Calculated properties

Crystal	Case	Theory	Remark	Mixing energy relative to isostructural BN and AlN sheets [meV per atom]
AlBN$_2$	isolated sheet	LDA	doubtful: the cell and its end members may not have kept one structure	289.2
AlB$_3$N$_4$	isolated sheet	revPBE	doubtful: the cell and its end members may not have kept one structure	258.2
Al$_3$BN$_4$	isolated sheet	SevenNet-l3i5 (machine-learned potential)	doubtful: the cell and its end members may not have kept one structure	177.2